Calculated properties

HSE06 on r²SCAN geometries predicts that an In atom (bonded to 5 O; 2.78 Å from the defect) at interstitial H (charge +1; as a hydroxyl; nearest metals Zn at 2.5 Å, In at 2.5 Å, In at 2.8 Å, In at 2.9 Å and Ga at 2.9 Å) in amorphous In-Ga-Zn oxide (In:Ga:Zn = 3:1:2) (remark: such values missed their lab check, which had only other elements; a learned potential made the glass) has a quadrupole coupling C_Q of ¹¹⁵In of 111 MHz.